{"formula": "4H-SiC", "sg": "P63mc", "case": "P on C's site next to Ti on Si's site, 4H polytype, charge +1, on the C site with 4 Si at 1.89 Å and the Si site with 4 C at 1.88 to 1.89 Å, atom: P with 3 Si at 2.16 Å and 1 Ti at 2.39 Å, part of the defect", "xc": "r²SCAN ΔSCF", "remark": "such values missed their lab check, which had only other elements", "core-level P 2p binding-energy shift (relative to P on Si's site at charge +1) [eV]": -3.46, "initial-state part of the P 2p shift (relative to P on Si's site at charge +1) [eV]": -3.27, "final-state (screening) part of the P 2p shift (relative to P on Si's site at charge +1) [eV]": -0.19}